EAM (force field) predicts that the (100) surface plane of CuAl2-type NiTa2 (9.2 Å film) has a surface energy of 2.5 J m-2.
r2SCAN gives the (101) surface plane of Au-Sn compound Au2Sn (I4/mmm) (6.8 Å film) a surface energy of 0.4 J m-2.
HSE06 predicts that the (110) surface of Ti4Rh5Al (P4/mmm) (4.1 Å film) (remark: doubtful: it includes the strain energy of another functional's geometry) has a surface energy of 2.1 J m-2.
TM predicts that the (110) surface plane of Ta-Pt compound Ta2Pt (I4/mmm) (9.9 Å film) (remark: doubtful: it includes the strain energy of another functional's geometry) has a surface energy of 3.2 J m-2.
SCAN+rVV10 predicts that the (110) surface of Ca2PtAu (P21/m) (10.2 Å film) (remark: doubtful: it includes the strain energy of another functional's geometry) has a surface energy of 1.2 J m-2.
r2SCAN predicts that the (10-10) surface of SrRh2 (P63/mmc) (14.0 Å film) has a surface energy of 1.1 J m-2.
PBEsol predicts that the (311) surface of Ir2Si (Fm-3m) (11.8 Å film) has a surface energy of 2.6 J m-2.
PBEsol predicts that the (110) surface plane of Mn-Fe-Co-Ni compound Mn3Fe4Co2Ni (Pmmm) (6.0 Å film) (remark: doubtful) has a surface energy of 2.9 J m-2.
MACE-MPA-0 (machine-learned potential) predicts that the (100) surface of NbNi8 (I4/mmm) (15.0 Å film) has a surface energy of 2.4 J m-2.
PET-OMat-S (machine-learned potential) predicts that the (100) surface plane of W-Ir-Rh compound W2IrRh (I4/mmm) (5.8 Å film) has a surface energy of 3.2 J m-2.
MACE-MPA-0 (machine-learned potential) predicts that the (010) surface of CaMg5Sn6 (C2/m) (7.2 Å film) (remark: doubtful) has a surface energy of 0.5 J m-2.
HSE06 gives the (10-10) surface plane of Ca-Rh-In compound Ca2RhIn3 (P63/mmc) (10.2 Å film) (remark: doubtful: it includes the strain energy of another functional's geometry) a surface energy of 0.7 J m-2.